DFT results

crystal  system  method  remark  change in the interfacial barrier E$_C$ − E$_F$ on ferroelectric switching (P away from minus toward the electrode) [eV]
short-circuited Pt(111)/wurtzite ZnO(0001)/Pt(111) capacitor  8 cation planes thick, fcc Pt strained to fit the film, abrupt single-domain model  PBEsol on r2SCAN+rVV10 geometries  the same calculation in r2SCAN+rVV10 missed its lab check; carriers spilled into the film in r2SCAN+rVV10, so barriers and fields reflect a pinned band edge, not the interface; includes any change in the interface's bonding  -0.59
wurtzite AlN(0001) sandwiched between short-circuited W-terminated WN(0001) electrodes  8 cation planes thick, NiAs-type WN strained to fit the film, abrupt single-domain model  RPBE on r2SCAN+rVV10 geometries  the same calculation in r2SCAN+rVV10 missed its lab check; includes any change in the interface's bonding  -0.73